crystal & system & functional & remark & initial-state In 1s binding-energy shift (relative to its element's mean in the defect-free film) [eV] & initial-state In 1s binding-energy shift (relative to the same atom without the defect) [eV] \\
\hline
low-density a-InGaZnO4 (ρ = 5.53 g/cm³) & In atom (bonded to 6 O; 2.56 Å from the defect) at interstitial H (charge -1; as a hydroxyl; nearest metals In at 2.6 Å, In at 2.7 Å, In at 2.9 Å, Ga at 3.1 Å and In at 3.3 Å) & r2SCAN & not checked against measurements; a learned potential made the glass; metals trap two of the electrons, and in HSE06 such forms are almost never as stable as charge +1; without the cell's charged background, about 0.2 eV higher per unit of positive charge; with the core hole its sign may differ & -0.32 & -0.24 \\